DFT results

DFT-r2SCAN predicts that Cd substituting for Ca in Ca6Ag16N (Im-3m) (1 in 12) has a mean density of states in a window of roughly ±0.4 eV centred on E_F of 0.339 states/eV per atom.
DFT-r2SCAN predicts that a neutral Ba interstitial in BaMg4Ge3 (P4/mmm) (32-atom cell) has a mean density of states in a window of roughly ±0.4 eV centred on E_F of 0.170 states/eV per atom.
DFT (LDA) predicts that P on the N site (PN) (site 3 of 4) in W4NbCN4 (P3m1, no. 156) (25% P doping) has a mean density of states in a window of roughly ±0.4 eV centred on E_F of 0.468 states/eV per atom.
DFT-PBEsol predicts that Ta substituting for W in WAs2 (C2/m) (16.7% Ta) has a mean density of states in a window of roughly ±0.4 eV centred on E_F of 0.412 states/eV per atom.